Computed values

PW91 run on bismuth phosphide [R3m, #160], (112̄0)-oriented surface, slab thickness = 6.1 Å finished: electron affinity = 4.3 eV
DFT-PBEsol run on PdPt3S4 [Fmmm] finished: energy of formation = -0.4 eV per atom